## Os2B in P63/mmc, (10-10) surface
r2SCAN results
surface energy: 3.2 J/m2

## Bi2OSe2 in C2/m
r2SCAN+rVV10 results
density: 7.75 g/cm³
energy above competing phases: 57 meV/atom
cohesive energy: 3.36 eV/atom